Calculated properties

| Formula | Space group | Case | Method | Result |
|---|---|---|---|---|
| SnPt₂Zr₂Si | R3m | using the Zr₂Pt₂GeSi cell parameters | r²SCAN | average nearest-neighbor distance ⟨d_NN⟩ 2.597 angstrom; mean distance between the tin site and the 4 closest atoms 2.697 angstrom |
| Cd2SnSiP4 | I-42m | on the lattice of Cd2SnSiAs4 | r²SCAN | average nearest-neighbor distance ⟨d_NN⟩ 2.461 angstrom; mean distance between the phosphorus site and the 4 closest atoms 2.576 angstrom |